DFT results

- monoclinic ZrO2 [P21/c], C on O's site next to Nb on Zr's site, charge -2, spin 1/2, on the O site with 4 Zr at a mean 2.21 Å, about C1 symmetry, nucleus: Zr with 6 O at 2.08 to 2.30 Å and 1 C at 2.15 Å, 3.3 Å from the atom with the most spin: PBEsol on HSE06 geometries (remark: not checked against measurements; the sign means little, as η is near 1) quadrupole coupling eQVzz/h of ⁹¹Zr -19.9 MHz